When an O atom (bonded to 1 Ga and 3 Zn; 2.92 Å from the defect) at an O vacancy holding two H (charge 0; as two H on metals; the missing O was bonded to 2 Ga and 2 Zn; nearest metals Zn at 1.9 Å, Ga at 2.0 Å, Ga at 2.1 Å, Zn at 2.4 Å and Zn at 3.4 Å) in amorphous 1:3:2 indium-gallium-zinc oxide is calculated with LAK on r²SCAN geometries (remark: such values missed their lab check; a learned potential made the glass), the oxygen-17 quadrupolar coupling C_Q is 3.26 MHz.